DFT results

monoclinic HfO2 (P21/c), Ta on Hf's site, charge -1, spin 1, about C1 symmetry, nucleus: Hf with 7 O at 2.06 to 2.24 Å, 4.04 Å from the atom with the most spin / PBEsol on HSE06 geometries (remark: hardly checked against measurements for such a metal; the isotropic part lacks core polarization) / ¹⁷⁷Hf isotropic hyperfine parameter a_iso 4.39 MHz / ¹⁷⁷Hf anisotropic hyperfine parameter b (A∥ = a + 2b) 0.37 MHz